First-principles data

r2SCAN + T-matrix and Boltzmann transport run on zinc-blende GeSi (space group F-43m), W on Si's site, ordered model, neutral, 2 unpaired electrons (remark: this method missed its lab check; leaves out scattering by the defect's spin or reorientation; the real, disordered material conducts heat much less well) finished: critical defect density nc for a 10% loss of lattice thermal conductivity (LTC) at room temperature = 8.7e+17 per cm³, critical defect density nc for a 50% loss of lattice thermal conductivity (LTC) at room temperature = 2.2e+19 per cm³
HSE run on an O vacancy in a stack of monoclinic HfO2(010) between W(110) electrodes with 5.6 more O per nm², 6.5 Å from the electrode's outer plane at interface 1, in the monoclinic HfO2, at a site bonded to 3 Hf, 9.4×10¹³ per cm² (remark: one site in one model; another charge is nearly as low) finished: charge state of the defect when the electrode sets the Fermi level = 0.00 e, electrons donated by the defect to the electrode (Bader) = 0.01, closest Hf-Hf approach across the vacancy = 3.25 Å
RPBE run on the asymmetric 22.6° grain boundary (13 -11 3)/(7 13 -9) (Σ13) in fcc Ir (remark: not checked against measurements) finished: specific grain boundary energy = 1.48 J/m²
r²SCAN run on fluorine-on-oxygen substitutional defect in amorphous indium-gallium-zinc oxide (In:Ga:Zn molar ratio of 1:2:1), 3-fold O site, pre-defect distances 1.84/1.87 Å to Ga and 2.33 Å to Zn (remark: a learned potential made the glass; not checked against measurements; one site in one model) finished: reaction energy ΔE for V_O (charge 0) + ½F2 → filled site (charge +1) with EF at the conduction band minimum (negative if favourable) = -4.92 eV, reaction energy ΔE for V_O (charge +2) + ½F2 → filled site (charge +1) with EF at the conduction band minimum (negative if favourable) = -4.65 eV
r2SCAN + a Boltzmann size-effect model run on orthorhombic LaPt (space group Cmcm), (101) single crystal, transport along [10-1], fully diffuse surface scattering (p = 0) (remark: not checked against measurements; its bulk resistivity comes from a calculation that missed its lab check) finished: square-wire resistivity at 295 K and 5 nm linewidth = 35.6 μΩ-cm, square-wire resistivity at 295 K and 10 nm linewidth = 25.8 μΩ-cm, square-wire resistivity at 295 K and 20 nm linewidth = 20.9 μΩ-cm
PBEsol on rescaled r2SCAN geometries run on cubic rhodium metal (space group Fm-3m), freestanding 0.76 nm thick membrane with (100) surface orientation, made, 4-atomic-layer slab, ordered O adsorption on the top side at a coverage of 6.9 × 10¹⁴ atoms/cm², conduction along [001] at 300 K (remark: not checked against measurements) finished: ballistic conductance per unit width at E − EF = -0.2 eV = 14.8 G₀/nm, ballistic conductance per unit width at E − EF = -0.1 eV = 13.7 G₀/nm, ballistic conductance per unit width at E − EF = +0.1 eV = 15.3 G₀/nm, ballistic conductance per unit width at E − EF = +0.2 eV = 13.4 G₀/nm
scalar-relativistic r2SCAN run on isolated neutral Fe–Pt atom pair, most stable electronic state found, E = 0 for the dissociated atoms (remark: not checked against measurements) finished: pair interaction energy at an interatomic distance of 0.7 Å = 731.9 eV, pair interaction energy at an interatomic distance of 0.8 Å = 413.4 eV, pair interaction energy at an interatomic distance of 0.9 Å = 241.8 eV
PBE0-D3(BJ) run on gas-phase reaction SbBr3 + H2O → SbBr2(OH) + HBr finished: absolute wavenumber of the transition state's imaginary normal mode = 456 1/cm, transition-state O-H bond length (bond being broken) = 1.333 Å, transition-state Sb-Br bond length (bond being broken) = 3.237 Å, interatomic distance between bromine and hydrogen in the transition state, for the bond that forms = 1.595 Å, interatomic distance between antimony and oxygen in the transition state, for the bond that forms = 2.033 Å
PBE0-D3(BJ)//ωB97X-D3(BJ) run on gas-phase ion-pair formation e⁻ + Pd(allyl)(NH2) → Pd(NH2)⁻ + allyl⁺ + e⁻ (remark: not checked against measurements) finished: Eth (thermochemical, 0 K) = 9.74 eV
r2SCAN + one-dimensional multiphonon theory with HSE06 coupling run on 4H-silicon carbide, Mo interstitial, net spin moment: 1 μB for charge +1, 0 μB for charge 0 (remark: other routes probably dominate; depends on where the coupling is taken; such values missed their lab check badly, and real capture can be far faster) finished: electron trapping cross-section at room temperature, direct multiphonon mechanism, trap charge +1 before capture = 2.5e-19 cm²
HSE run on cubic aluminum arsenide, Bi dopant on an As site, atoms exchanged with reservoirs of the pure elements (remark: not converged with the cell's size; not checked against measurements) finished: energy of formation for net charge +1 with the electron chemical potential at the VBM = 1.61 eV
LAK on r2SCAN geometries run on a-InGaZnO (In:Ga:Zn = 5:1:6), Zn atom (neighbours O at 1.96, 1.97, 1.98 and 2.11 Å; H at 1.74 Å; nearest metal Zn at 2.90 Å; 1.74 Å from the defect) at interstitial H (charge 0; as H on metal; nearest metals Zn at 1.7 Å, In at 2.5 Å, Zn at 3.1 Å, In at 3.1 Å and In at 3.3 Å) (remark: a learned potential made the glass; the structure isn't a minimum in HSE06; this form is never the stable one in HSE06) finished: s-projected atomic spin population (PAW sphere) = -0.019 electrons, α minus β p-electron population in the atom's PAW sphere = -0.010 electrons, atomic d spin population ρd within the PAW radius = 0.089 electrons
r2SCAN+rVV10 run on H-terminated Si(100)-(2×1) with one H per dimer atom, reaction Si-H* + HfI4 → Si-HfI3* + HI (ligand exchange on a hydrogen-ended surface), 1.18 nm² surface cell finished: length of the newly formed Hf-Si bond in the product = 2.65 Å
ωB97M-V//PBE0-D3(BJ) run on gas-phase reaction Zr(NMe2)3(NSi2H6) → Zr(NMe2)3 + NSi2H6, NSi2H6: disilylamido (remark: not checked against measurements) finished: bond-breaking enthalpy at 298 K = 472.7 kJ/mol, ΔrG (298 K, 1 bar) = 415 kJ/mol, ΔrG (500 K, 1 bar) = 375 kJ/mol, ΔrG (700 K, 1 bar) = 337 kJ/mol
r2SCAN+rVV10 run on freestanding (001)-oriented Hf0.5Zr0.5O2 thin film 6 cation layers thick, cut from the ferroelectric orthorhombic Pca2_1 phase, polar axis c, Hf and Zr in alternate planes, at -1.5% biaxial strain, with 1 × (OH⁻ added on the positive face and H⁺ added on the negative face) per 26 Å² cell (remark: not checked against measurements; rough, as the bare film leaves this phase) finished: adsorption energy ΔE_ads of H2O on the bare slab, normalized per pair of surface charges added (negative if stabilizing) = -0.797 eV
transition-state theory on HSE06-D3(BJ)//r2SCAN+rVV10 run on a-Si3N4 with 4.3 NH2/nm² and 4.3 NH/nm², reaction N-H* + MoCl5 → N-MoCl4* + HCl, 1.16 nm² surface unit cell, gas-phase pressure of 10 Pa (remark: r2SCAN+rVV10 missed its lab check on sticking probabilities; includes a surface proton's move; its edge-sharing tetrahedra may be unusually reactive; one patch of a glass that a learned potential made; the adsorbed by-product has given its proton to another atom; the slab has a lower form) finished: log10 of the net rate per site in s⁻¹ at 150 °C, for this reaction in the absence of competing ones = -5.7, log10 of the net rate per site in s⁻¹ at 250 °C, for this reaction in the absence of competing ones = -2.2, log10 of the net rate per site in s⁻¹ at 350 °C, for this reaction in the absence of competing ones = 0.2, log10 of the net rate per site in s⁻¹ at 450 °C, for this reaction in the absence of competing ones = 1.8
r2SCAN+rVV10//rev-vdW-DF2 run on reaction between adsorbed cyclo[C(C(C)(CH3))CCHC(CH3)(O)CHCH] and adsorbed O that yields adsorbed cyclo[C(C(C)(CH2))CCHC(CH3)(O)CHCH] and OH on Ru(10-11) (remark: the same calculation in rev-vdW-DF2 missed its lab check) finished: activation energy relative to the separately adsorbed reactants = 1.50 eV
r2SCAN on r2SCAN+rVV10 geometries run on clean α-Al2O3(0001), C atom (in C2H5Al; bonded to 3 H and C) of reacted AlEt3 (split into C2H5Al (on O) and 2 × C2H5 (on Al)), adsorption density 0.73 nm⁻² (remark: other products may be lower) finished: atoms-in-molecules (AIM) charge on C in the ground state = 0.01 e, C Bader charge (core-hole state, incl. hole charge) = -1.09 e, adsorbate's uptake of Bader electrons in response to core ionisation (overstates the charge transfer) = 0.09
r²SCAN run on Zr-doped antipolar orthorhombic Pbca HfO2 with 25% of the cation sites occupied by Zr, stress-free, Hf24Zr8O64 SQS supercell, one configuration (remark: not checked against measurements) finished: relative energy with respect to the ferroelectric Pca2_1 phase = -14.5 meV per formula unit
r2SCAN+rVV10 run on amorphous-phase AlOF, reaction Al* + CO(g) → Al(CO)* at a top Al atom (originally bonded to 4 F and 2 O), after surface restructuring, in a cell of 1.39 nm² (remark: not checked against measurements; a state may be metastable; one site of one small amorphous model) finished: ligand uptake energy (negative = exothermic) = -0.05 eV
HSE06+D3(BJ)//r2SCAN+rVV10 run on Mn_2 supported on single-layer h-BN, putative global minimum, unreacted with the surface (remark: the same calculation in r2SCAN+rVV10 missed its lab check) finished: energy gain per atom on clustering of isolated adatoms (positive if clustering is favorable) = -0.15 eV, reaction energy for cluster(N) → cluster(N−1) + isolated adatom, all adsorbed = -0.31 eV, mean adsorption energy per atom relative to free atoms (positive = exothermic) = 0.16 eV
PBEsol ΔSCF on r2SCAN+rVV10 geometries run on hydroxylated monoclinic ZrO2(-111) surface (4.5 bridging OH/nm²), Hf atom (in Cl2HHfO; bonded to O and 2 Cl, and to 3 O of the surface) of the adsorbed product of the step O-HfCl3* + H2O → O-HfCl2(OH)* + HCl (earlier: HfCl4 binds at O-H and loses Cl as HCl), adsorption density 0.75 nm⁻² (remark: not checked against measurements; the product may have lower forms; less sure for a transition metal in a compound) finished: Hf 4f7/2 chemical shift referenced to the hafnium atom bonded to 4 Cl in the free HfCl4 molecule = -3.22 eV
r2SCAN+rVV10 on rescaled rev-vdW-DF2 geometries run on Nb(110) with one top-layer Nb atom replaced by W (remark: the same calculation in rev-vdW-DF2 missed its lab check on pure metals) finished: formation energy of substitutional W on the Nb site (referenced to the elemental solids) = 0.51 eV, energy of the impurity at this site relative to the same kind of site 4.6 Å deep (negative means more stable here) = 0.61 eV
r²SCAN run on amorphous InGaZnO4 (cooled at 270 K/ps), Zn atom (bonded to 5 O; 3.17 Å from the defect) at an O vacancy (charge +2; the missing O was bonded to 1 In, 1 Ga and 2 Zn; nearest metals In at 2.4 Å, Zn at 2.4 Å, Ga at 2.6 Å, Zn at 3.0 Å and Zn at 3.2 Å) (remark: such values missed their lab check; a learned potential made the glass) finished: electric quadrupole interaction constant C_Q(⁶⁷Zn) = -23.6 MHz, quadrupolar asymmetry parameter ηQ = 0.30